{"compound": "the reaction CHCC(O)CHC* → CCHCO* + CHC* on Ir(211)", "method": "harmonic transition-state theory on RPBE//rev-vdW-DF2", "log10 k_fwd (s⁻¹) at 200 °C": -0.1, "log10 k_fwd (s⁻¹) at 300 °C": 2.2, "log10 k_fwd (s⁻¹) at 400 °C": 3.9, "log10(k_rev/s⁻¹) at 300 °C, per site at unit coverages": -3.6}
{"compound": "initially bare monoclinic ZrO2(-111), after replacing 3.0 O per nm² by 2 Br each", "system": "1.33 nm² cell", "method": "HSE06//r²SCAN+rVV10", "valence band edge of the slab, referenced to the vacuum level [eV]": -7.51, "LUMO level of the slab relative to vacuum [eV]": -3.78}
{"compound": "restructured amorphous SiO₂ surface bearing free OH groups following uptake of 0.7 HF per nm²", "system": "lateral cell area of 1.45 nm²", "method": "r²SCAN+rVV10", "remark": "a rebuilt layer, which a real surface needn't reach; one patch of a glass that a learned potential made", "q_H from Bader charge analysis, averaged over added H with 1 O in the first coordination shell [e]": 0.62, "average H–O distance for added H with 1 bonded O neighbours [angstrom]": 0.968}
{"compound": "gaseous MoCl3Br", "system": "name: bromotrichloromolybdenum", "method": "ωB97M-V//ωB97X-D3(BJ)", "contribution of molybdenum 4d atomic orbitals to the molecular orbital holding the excess electron in the relaxed anion [%]": 64, "contribution of chlorine 3p atomic orbitals to the molecular orbital holding the excess electron in the relaxed anion [%]": 19, "contribution of bromine 4p atomic orbitals to the molecular orbital holding the excess electron in the relaxed anion [%]": 14, "√⟨r²⟩ of the excess-electron orbital at the anion's equilibrium structure [angstrom]": 1.8}
{"compound": "gas-phase dissociative electron attachment e⁻ + InH2Et → InHEt + H⁻", "method": "PBE0-D3(BJ)//ωB97X-D3(BJ)", "remark": "not checked against measurements", "0 K thermochemical limit for the reaction [eV]": 2.29}
{"compound": "α-gallium oxide", "system": "point defect As(O)", "method": "HSE06", "remark": "the host's gap may be too narrow; not checked against measurements", "charge-state transition level (3+/+) referenced to the VBM [eV]": 2.87, "charge-state transition level (3+/+) under the CBM [eV]": 1.77, "charge-state transition level (+/−) referenced to the VBM [eV]": 3.40, "charge-state transition level (+/−) under the CBM [eV]": 1.24}
{"compound": "pristine Co(0001)", "system": "dicarbonyl(methylcyclopentadienyl)(nitrosyl)molybdenum adsorbed, lateral cell area: 0.84 nm²", "method": "rev-vdW-DF2//r²SCAN+rVV10", "remark": "this method missed its lab check on desorption", "molecular E_ads, negative for exothermic adsorption [eV]": -3.07}
{"compound": "ethanethiol adsorbed on clean TiN(100)", "system": "intact molecule, surface coverage 0.86 nm^-2", "method": "r²SCAN+rVV10", "E_def(surface) [eV]": 0.06, "distortion energy of the adsorbate, E_dist,ads [eV]": 0.03, "interaction energy between the distorted adsorbate and distorted surface [eV]": -0.94, "adsorption energy contribution from nonlocal vdW correlation [eV]": -0.33}